With rev-vdW-DF2, we obtain for VWSeTe3 (P3m1) (+2.4% biaxial strain in (0001), no Poisson relaxation) a density of states within about 0.2 eV of the Fermi level of 0.217 states/eV per atom, a spin polarisation near the Fermi level of -31.30 %, a largest spin moment on one atom of 0.916 μB, an energy relative to the unstrained cell of 12.21 meV/atom and a mean in-plane stress, positive in tension of 3.356 GPa. Calculations on Sn2CdSeTe2 (P3m1) (on the lattice of Sn2GeSeTe2) with rSCAN (remark: doubtful) yield a density of states within about 0.2 eV of the Fermi level of 0.051 states/eV per atom.